DFT results

[DFT (PBEsol)] InPS2Se2 [P1], Sn substituting for In, 1 in 6 (remark: doubtful): substitution energy E_sub = 0.95 eV
[DFT (LDA)] Zr8C3N2 [C2/m, monoclinic], P_C defect (site 2 of 2), substituted fraction x = 1/6 (remark: doubtful: it includes the strain energy of another functional's geometry): substitution energy E_sub = 0.53 eV
[DFT (PBEsol)] Ti2Rh2CoCuAl2 [P-4m2], Ge substituting for Al, 1 in 8: substitution energy E_sub = 0.60 eV
[hybrid DFT (HSE06)] CoAuSn6 [R-3, rhombohedral], Pt_Au defect, substituted fraction x = 1/4 (remark: doubtful): substitution energy E_sub = -0.72 eV